Computed values

Compound; Case; Theory; Remark; Result; lab value
Hf0.5Zr0.5O2 (Pca2₁) doped with Ce at 12.5% of the cation sublattice; (111) film, ε_xx = ε_yy = +2%, single SQS cell (Hf14Zr14Ce4O64); DFT-PBEsol; not checked against measurements; "lattice constant a 5.319 Å; lattice constant b 5.132 Å; lattice constant c 5.150 Å"; -
C11b tungsten disilicide; -; DFT-r2SCAN; -; "lattice constant a 3.212 Å; lattice constant c 7.804 Å"; a = 3.211, c = 7.829 Å (C11, tetragonal)